TaTi2Mo9 [#71] by r²SCAN → density of states within about 0.4 eV of the Fermi energy 0.677 states/eV per atom, frequency of the highest optical mode at Γ in the computed cell 295.9 cm^-1, mixing energy relative to TaMo3 and TiMo3 in the Fm-3m structure -3.366 meV atom⁻¹
PdAl2 [#225] by r²SCAN → density of states within about 0.4 eV of the Fermi energy 0.390 states/eV per atom
HfVTa4Nb4 [#2] by PBEsol → density of states within about 0.4 eV of the Fermi energy 1.400 states/eV per atom, G_H 48.58 GPa, Young's modulus (Voigt–Reuss–Hill average) 133.8 GPa, frequency of the highest optical mode at Γ in the computed cell 188.4 cm^-1, mixing energy relative to VTa2Nb2 and HfTa2Nb2 in the C2/m structure 1.273 meV atom⁻¹, Poisson's ratio (Hill) 0.378
Cu3ZnO4 [P-43m] by WC → density of states within about 0.4 eV of the Fermi energy 0.933 states/eV per atom
9R-BaRuO3 [R-3m], +1.8% shear strain between [1-100] and [11-20] by HSE06 → density of states within about 0.4 eV of the Fermi energy 0.355 states/eV per atom, total energy per atom referenced to zero strain 0.717 meV atom⁻¹, shear stress 0.920 GPa
Zr3P4 [#220] by r²SCAN → density of states within about 0.4 eV of the Fermi energy 0.191 states/eV per atom
NiPdCu8In2 [#71] by r²SCAN → density of states within about 0.4 eV of the Fermi energy 0.379 states/eV per atom, frequency of the highest optical mode at Γ in the computed cell 241.8 cm^-1
CaCdGe [#129] by HISS+SOC → density of states within about 0.4 eV of the Fermi energy 0.113 states/eV per atom
Zr2AlC [C2/m] by LAK → density of states within about 0.4 eV of the Fermi energy 0.327 states/eV per atom
Ti2Cu [#69] by PBEsol → density of states within about 0.4 eV of the Fermi energy 0.767 states/eV per atom, frequency of the highest optical mode at Γ in the computed cell 293.5 cm^-1
Ag3Tl3TeSe5 [#8] by LDA → density of states within about 0.4 eV of the Fermi energy 0.561 states/eV per atom
Zr8CuAgGa2 [#89] by r²SCAN → density of states within about 0.4 eV of the Fermi energy 1.043 states/eV per atom, frequency of the highest optical mode at Γ in the computed cell 260.6 cm^-1, mixing energy relative to Zr4CuGa and Zr4AgGa in the I422 structure -0.686 meV atom⁻¹
Hf3Ta2NbC6 [#164] by rSCAN → density of states within about 0.4 eV of the Fermi energy 0.262 states/eV per atom
Cu2ZrTe3 [#12], at 6 GPa by PBEsol → density of states within about 0.4 eV of the Fermi energy 0.189 states/eV per atom
IrInO4 [#109] by r²SCAN → density of states within about 0.4 eV of the Fermi energy 0.520 states/eV per atom
HfZrTiSe6 [#8] by rVV10 → density of states within about 0.4 eV of the Fermi energy 0.255 states/eV per atom, frequency of the highest optical mode at Γ in the computed cell 248.7 cm^-1